Formula & Space group & Method & States at Fermi level with spin-orbit coupling [per eV per atom] \\
\hline
SrRu4Sn6 & I-42m & r2SCAN meta-GGA & 0.57 \\